Compound & Space group & Method & Result \\
\hline
monoclinic GeNaO5U & C2/c, #15 & r2SCAN+U & electron DOS mass mde 7.9 mₑ; effective density of states for electrons at room temperature 5.6e+20 cm⁻³; energy of the next same-spin conduction band above the lowest conduction band 0.00 eV; mh* (DOS) 44 mₑ; effective density of states in the valence band at room temperature 7.3e+21 cm⁻³; spacing between the uppermost valence band and the next one of like spin 1.14 eV \\
K6HF5 & C2/m & r²SCAN & electron DOS mass mde 1.9 mₑ; effective density of states for electrons at room temperature 6.4e+19 cm⁻³; CB1–CB2 separation 1.25 eV; effective mass of a hole (m*h) 24 mₑ; mh* (DOS) 21 mₑ; effective density of states in the valence band at room temperature 2.3e+21 cm⁻³ \\
C24H38Si2 & P-1 & r2SCAN+rVV10 & electron DOS mass mde 7.4 mₑ; effective density of states for electrons at room temperature 5e+20 cm⁻³; CB1–CB2 separation 0.80 eV; mh* (DOS) 20 mₑ; effective density of states in the valence band at room temperature 2.2e+21 cm⁻³; valence-band separation Ev1 − Ev2 0.75 eV \\
CuC6O6S2F4·6H2O & P-1 & r2SCAN+rVV10 & electron DOS mass mde 12 mₑ; effective density of states for electrons at room temperature 1.1e+21 cm⁻³; energy of the next same-spin conduction band above the lowest conduction band 1.60 eV; opposite-spin CB edge relative to the overall CB minimum 1.63 eV; mh* (DOS) 15 mₑ; effective density of states in the valence band at room temperature 1.4e+21 cm⁻³ \\
monoclinic F4HgRa & C2/c, #15 & r²SCAN & electron DOS mass mde 0.60 mₑ; effective density of states for electrons at room temperature 1.2e+19 cm⁻³; CB1–CB2 separation 1.82 eV; effective mass of a hole (m*h) 4.8 mₑ; mh* (DOS) 7.2 mₑ; effective density of states in the valence band at room temperature 4.9e+20 cm⁻³ \\
tetragonal AgCsK2O2 & I4/mmm, #139 & r2SCAN+rVV10 & electron DOS mass mde 3.4 mₑ; effective density of states for electrons at room temperature 1.6e+20 cm⁻³; CB1–CB2 separation 1.45 eV; effective mass of a hole (m*h) 3.4 mₑ; mh* (DOS) 5.9 mₑ; effective density of states in the valence band at room temperature 3.6e+20 cm⁻³ \\
tetragonal Br6NaRb2Sc & I4/m, #87 & r2SCAN+rVV10 & electron DOS mass mde 10 mₑ; effective density of states for electrons at room temperature 8.2e+20 cm⁻³; CB1–CB2 separation 0.00 eV; effective mass of a hole (m*h) 2.1 mₑ; mh* (DOS) 7.2 mₑ; effective density of states in the valence band at room temperature 4.9e+20 cm⁻³ \\
monoclinic CrCs3F6 & C2/m, #12 & r2SCAN+U & electron DOS mass mde 9.2 mₑ; effective density of states for electrons at room temperature 7e+20 cm⁻³; energy of the next same-spin conduction band above the lowest conduction band 0.00 eV; opposite-spin CB edge relative to the overall CB minimum 0.75 eV; mh* (DOS) 36 mₑ; effective density of states in the valence band at room temperature 5.3e+21 cm⁻³ \\
orthorhombic GaGd3O6 & Cmc21, #36 & r²SCAN & electron DOS mass mde 0.56 mₑ; effective density of states for electrons at room temperature 1e+19 cm⁻³; energy of the next same-spin conduction band above the lowest conduction band 0.52 eV; effective mass of a hole (m*h) 2.6 mₑ; mh* (DOS) 4.2 mₑ; effective density of states in the valence band at room temperature 2.1e+20 cm⁻³ \\
monoclinic Br2CdFRb & P21/m, #11 & r2SCAN+rVV10 & electron DOS mass mde 0.40 mₑ; effective density of states for electrons at room temperature 6.3e+18 cm⁻³; CB1–CB2 separation 0.91 eV; effective mass of a hole (m*h) 5.0 mₑ; mh* (DOS) 13 mₑ; effective density of states in the valence band at room temperature 1.2e+21 cm⁻³ \\
triclinic HfO4Ti & P-1, #2 & r²SCAN & electron DOS mass mde 9.9 mₑ; effective density of states for electrons at room temperature 7.9e+20 cm⁻³; CB1–CB2 separation 0.01 eV; effective mass of a hole (m*h) 2.3 mₑ; mh* (DOS) 3.7 mₑ; effective density of states in the valence band at room temperature 1.8e+20 cm⁻³ \\
rhombohedral In3O8Rb3Sn & R-3m, #166 & r²SCAN & electron DOS mass mde 0.34 mₑ; effective density of states for electrons at room temperature 5e+18 cm⁻³; CB1–CB2 separation 2.32 eV; effective mass of a hole (m*h) 3.3 mₑ; mh* (DOS) 4.8 mₑ; effective density of states in the valence band at room temperature 2.6e+20 cm⁻³ \\
rhombohedral Br8Co2CsPd & R-3, #148 & r2SCAN+U+rVV10 & electron DOS mass mde 4.5 mₑ; effective density of states for electrons at room temperature 2.4e+20 cm⁻³; energy of the next same-spin conduction band above the lowest conduction band 1.94 eV; opposite-spin CB edge relative to the overall CB minimum 0.25 eV; effective mass of a hole (m*h) 2.1 mₑ; mh* (DOS) 1.4 mₑ \\
antifluorite Be2C & - & r²SCAN & electron DOS mass mde 0.68 mₑ; effective density of states for electrons at room temperature 1.4e+19 cm⁻³; CB1–CB2 separation 4.55 eV; effective mass of a hole (m*h) 0.41 mₑ; mh* (DOS) 1.5 mₑ; effective density of states in the valence band at room temperature 4.7e+19 cm⁻³ \\
monoclinic AgFeO8Se2 & C2/m, #12 & r2SCAN+U & electron DOS mass mde 12 mₑ; effective density of states for electrons at room temperature 9.9e+20 cm⁻³; energy of the next same-spin conduction band above the lowest conduction band 0.12 eV; effective mass of a hole (m*h) 7.7 mₑ; mh* (DOS) 11 mₑ; effective density of states in the valence band at room temperature 8.9e+20 cm⁻³ \\
tetragonal CCuO5Sr2 & I-42m, #121 & r²SCAN & electron DOS mass mde 1.5 mₑ; effective density of states for electrons at room temperature 4.5e+19 cm⁻³; energy of the next same-spin conduction band above the lowest conduction band 3.72 eV; opposite-spin CB edge relative to the overall CB minimum 0.12 eV; effective mass of a hole (m*h) 0.54 mₑ; mh* (DOS) 1.7 mₑ \\
CuHgPtO4 & Imma & r²SCAN & electron DOS mass mde 0.45 mₑ; effective density of states for electrons at room temperature 7.6e+18 cm⁻³; energy of the next same-spin conduction band above the lowest conduction band 0.39 eV; effective mass of a hole (m*h) 3.0 mₑ; mh* (DOS) 4.1 mₑ; effective density of states in the valence band at room temperature 2.1e+20 cm⁻³ \\
orthorhombic BFO4Pb3 & Pbcm, #57 & r2SCAN+rVV10 & electron DOS mass mde 0.87 mₑ; effective density of states for electrons at room temperature 2e+19 cm⁻³; CB1–CB2 separation 0.42 eV; effective mass of a hole (m*h) 1.6 mₑ; mh* (DOS) 1.8 mₑ; effective density of states in the valence band at room temperature 5.9e+19 cm⁻³ \\
monoclinic Cs4F7Pu & C2/m, #12 & r²SCAN & electron DOS mass mde 11 mₑ; effective density of states for electrons at room temperature 8.9e+20 cm⁻³; energy of the next same-spin conduction band above the lowest conduction band 0.05 eV; opposite-spin CB edge relative to the overall CB minimum 0.50 eV; mh* (DOS) 14 mₑ; effective density of states in the valence band at room temperature 1.4e+21 cm⁻³ \\
triclinic C36H34N4O4 & P-1, #2 & r2SCAN+rVV10 & electron DOS mass mde 12 mₑ; effective density of states for electrons at room temperature 1e+21 cm⁻³; CB1–CB2 separation 1.12 eV; effective mass of a hole (m*h) 2.7 mₑ; mh* (DOS) 3.1 mₑ; effective density of states in the valence band at room temperature 1.4e+20 cm⁻³ \\
monoclinic Cr2MnS4 & C2/m, #12 & r²SCAN & electron DOS mass mde 8.4 mₑ; effective density of states for electrons at room temperature 6.1e+20 cm⁻³; energy of the next same-spin conduction band above the lowest conduction band 0.09 eV; effective mass of a hole (m*h) 1.0 mₑ; mh* (DOS) 1.0 mₑ; effective density of states in the valence band at room temperature 2.7e+19 cm⁻³ \\
orthorhombic AlCsF6Hg & Imma, #74 & r²SCAN & electron DOS mass mde 0.79 mₑ; effective density of states for electrons at room temperature 1.8e+19 cm⁻³; CB1–CB2 separation 1.91 eV; effective mass of a hole (m*h) 3.7 mₑ; mh* (DOS) 8.4 mₑ; effective density of states in the valence band at room temperature 6.1e+20 cm⁻³ \\
CeBeSc2N4 & Cmcm & r²SCAN & electron DOS mass mde 2.6 mₑ; effective density of states for electrons at room temperature 1e+20 cm⁻³; CB1–CB2 separation 0.00 eV; effective mass of a hole (m*h) 0.48 mₑ; mh* (DOS) 0.54 mₑ; effective density of states in the valence band at room temperature 1e+19 cm⁻³ \\
trigonal AsF6KNi & P3, #143 & r2SCAN+U & electron DOS mass mde 11 mₑ; effective density of states for electrons at room temperature 9.3e+20 cm⁻³; energy of the next same-spin conduction band above the lowest conduction band 0.08 eV; opposite-spin CB edge relative to the overall CB minimum 0.93 eV; effective mass of a hole (m*h) 12 mₑ; mh* (DOS) 13 mₑ \\
trigonal Br6Cu5Li & P3m1, #156 & r2SCAN+rVV10 & electron DOS mass mde 0.32 mₑ; effective density of states for electrons at room temperature 4.5e+18 cm⁻³; CB1–CB2 separation 0.56 eV; effective mass of a hole (m*h) 2.0 mₑ; mh* (DOS) 3.1 mₑ; effective density of states in the valence band at room temperature 1.4e+20 cm⁻³ \\
monoclinic Cs2NiSe4Ta & C2/c, #15 & r2SCAN+rVV10 & electron DOS mass mde 12 mₑ; effective density of states for electrons at room temperature 9.8e+20 cm⁻³; energy of the next same-spin conduction band above the lowest conduction band 0.00 eV; opposite-spin CB edge relative to the overall CB minimum 1.05 eV; effective mass of a hole (m*h) 7.0 mₑ; mh* (DOS) 6.0 mₑ \\
orthorhombic NiO5Ti2 & Cmcm, #63 & r2SCAN+U & electron DOS mass mde 4.5 mₑ; effective density of states for electrons at room temperature 2.4e+20 cm⁻³; energy of the next same-spin conduction band above the lowest conduction band 0.04 eV; effective mass of a hole (m*h) 2.2 mₑ; mh* (DOS) 2.4 mₑ; effective density of states in the valence band at room temperature 9.4e+19 cm⁻³ \\
monoclinic AgHgO5Pu & C2/c, #15 & r²SCAN & electron DOS mass mde 4.6 mₑ; effective density of states for electrons at room temperature 2.5e+20 cm⁻³; energy of the next same-spin conduction band above the lowest conduction band 0.00 eV; effective mass of a hole (m*h) 4.0 mₑ; mh* (DOS) 6.3 mₑ; effective density of states in the valence band at room temperature 3.9e+20 cm⁻³ \\
tetragonal CO5Sr3 & I4/mcm, #140 & r²SCAN & electron DOS mass mde 7.5 mₑ; effective density of states for electrons at room temperature 5.2e+20 cm⁻³; CB1–CB2 separation 0.00 eV; effective mass of a hole (m*h) 1.2 mₑ; mh* (DOS) 1.6 mₑ; effective density of states in the valence band at room temperature 5.2e+19 cm⁻³ \\
monoclinic AlBeH5 & P21, #4 & r²SCAN & electron DOS mass mde 2.2 mₑ; effective density of states for electrons at room temperature 8.1e+19 cm⁻³; CB1–CB2 separation 1.46 eV; effective mass of a hole (m*h) 1.5 mₑ; mh* (DOS) 2.2 mₑ; effective density of states in the valence band at room temperature 8.2e+19 cm⁻³ \\
orthorhombic Se4TeTi & Imma, #74 & r2SCAN+rVV10 & electron DOS mass mde 1.1 mₑ; effective density of states for electrons at room temperature 2.8e+19 cm⁻³; CB1–CB2 separation 0.12 eV; effective mass of a hole (m*h) 0.13 mₑ; mh* (DOS) 0.12 mₑ; effective density of states in the valence band at room temperature 1.1e+18 cm⁻³ \\
monoclinic Cl2O8Se2Sr2 & C2/m, #12 & r²SCAN & electron DOS mass mde 4.7 mₑ; effective density of states for electrons at room temperature 2.6e+20 cm⁻³; CB1–CB2 separation 2.39 eV; effective mass of a hole (m*h) 3.8 mₑ; mh* (DOS) 6.2 mₑ; effective density of states in the valence band at room temperature 3.9e+20 cm⁻³ \\